DFT results

r²SCAN with HSE06 band edges run on crystalline Hf3AlN4 electrode on ZrO2, with 2 interfacial O atoms per nm² (remark: a learned potential made the glass; doubtful) finished: p-type Schottky barrier height = 4.377 eV
r²SCAN with hybrid band edges run on Al2Ti2O7/4H-SiC heterojunction (remark: a learned potential made the glass) finished: valence band offset (VBO, barrier for holes from the semiconductor into the insulator) = 2.448 eV